Computed values

Crystal, Symmetry, Case, Method, Remark, Result
C, Fd-3m, "O on C's site next to S on C's site, charge +1, spin 1/2, about Cs symmetry, nucleus: C with 4 C at 1.53 to 1.55 Å, 2.33 Å from the atom with the most spin, mean of 2 alike", HSE06 hybrid DFT, -, A_iso(¹³C) 44.1 MHz; axial component b of the carbon-13 hyperfine tensor (A∥ = a + 2b) 4.72 MHz; Voronoi spin population of the atom 0.041 electrons; s-orbital spin population in the atom's PAW sphere 0.006 electrons; p-projected spin magnetization within the atom's PAW sphere 0.022 electrons
4H-silicon carbide, P6_3mc, "(Mg_Si + Sc_Si) complex, 4H polytype, charge +1, spin 2, on the hexagonal site of Si and the quasi-cubic site of Si, about Cs symmetry, nucleus: C with 4 Si at 1.87 to 1.90 Å, 2.8 Å from the atom with the most spin, mean of 2 alike", PBEsol on HSE06 geometries, the ground state is unsure; not a gapped ground state in this method, A_iso(¹³C) 2.77 MHz; axial component b of the carbon-13 hyperfine tensor (A∥ = a + 2b) 1.71 MHz; Voronoi spin population of the atom 0.070 electrons